Simulation summary

TiPtNiZn (I-4m2, no. 119), (100) slab, 5.7-Å-thick slab / WC (remark: doubtful: it includes the strain energy of another functional's geometry) / surface energy 2.44 J/m²